Calculated properties

Calculations on a freestanding sheet of WMoS4 with PBEsol yield a valence band maximum below the vacuum level of 5.9 eV.